Computed values

Bromine replacing arsenic in CuAu-ordered AlAs2Ga in P-4m2, #115 (alloy with an ordered atomic arrangement) was studied in r2SCAN, where its unpaired electron number in the q = +2 state equals 0.0, its unpaired electron number in the q = +1 state equals 1, its unpaired electron number in the q = 0 state equals 0.0 and its local magnetic moment on the Br atom in charge state +1, within its PAW sphere equals 0.00 Bohr magnetons.